DFT results

crystal	symmetry	functional	result
Mn2Pt3Zn	P4/mmm	r²SCAN	Mn-3d N(EF) per eV per Mn atom 0.14; Pt-5d N(EF) per eV per Pt atom 0.096; Zn-3d N(EF) per eV per Zn atom 0.006
LaPd2Al3	Cmcm	r²SCAN	Vzz(La) -10.9 ×10²¹ V/m²; ηQ(La) 0.61; La quadrupolar coupling constant CQ (absolute value) 54.2 MHz; max. NQR freq. (La) 11.2 MHz; Vzz(Pd) -5.37 ×10²¹ V/m²; ηQ(Pd) 0.01